HSE06+D3 run on monoclinic ScBr2I [C2/m, #12], under biaxial strain of -1.2% in the (001) plane finished: volume = 34.2 Å^3/atom
PBEsol run on tetragonal Sn3C2 [I-4m2, #119] finished: formation energy = 0.92 eV/atom
PET-OMat-S (machine-learned potential) run on trigonal Ti3Ru4Ni2Al3 [P-3m1, #164], P-3m1 site ordering, fraction of unlike pairs = 67% finished: formation energy = -0.74 eV/atom
PBEsol run on tetragonal Pt5CuSi [P4/mmm, #123] finished: near-Fermi-level density of states (DOS, window half-width ≈ 0.2 eV) = 0.792 states/eV per atom, Voigt–Reuss–Hill shear modulus = 80.76 GPa, Young's modulus (Voigt–Reuss–Hill average) = 217.9 GPa, C11 = 326.0 GPa, C12 = 216.8 GPa, C13 = 193.9 GPa